Computed values

We ran r2SCAN ΔSCF on r2SCAN+rVV10 geometries on an N atom (in C8H17FeN2; bonded to 2 C and Fe; accepting an H bond from O; one of 2 alike) of the adsorbed product of the step O-H* + Fe(iPr-amd)2 → O-Fe(iPr-amd)* + HiPr-amd (iPr-amd = N,N'-diisopropylacetamidinato) on α-cristobalite SiO$_{2}$(101) surface with 4.9 single silanol groups per nm² (adsorbed at a surface density of 0.61 × 10¹⁴ per cm²) (remark: its lab check passed, but had no case like this; the product may have lower forms; less sure, as electrons probably drifted into a level that the hole pulls down) and found that its N 1s binding energy (referenced to the vacuum level of the adsorbate-free surface, calibrated to one measured line) is 403.14 eV. When MoSi$_{2}$ growth on Si-terminated h-MoSi$_{2}$(10$\bar{1}$1) by thermal ALD with sequential MoI$_{4}$ and Si$_{2}$H$_{6}$ pulses (doses: 10 Pa for 2 s then 100 Pa for 10 s, with 5 s purges) is calculated with a mean-field microkinetic model on RPBE//rev-vdW-DF2 (worse than guessing on published processes) (remark: this model missed its lab check; growth from the precursor alone may be false; saturation is unsure, as dense layers rebuild the surface; unlimited, CVD-like growth from an endless supply of gas, off the film's composition), the net Mo GPC at 200 °C is 0.61 atoms/nm², the net Si GPC at 200 °C is 0.0084 atoms/nm², the net Mo GPC at 300 °C is 23 atoms/nm², the net Si GPC at 300 °C is 0.14 atoms/nm², the net Mo GPC at 400 °C is 340 atoms/nm² and the net Si GPC at 400 °C is 1.0 atoms/nm².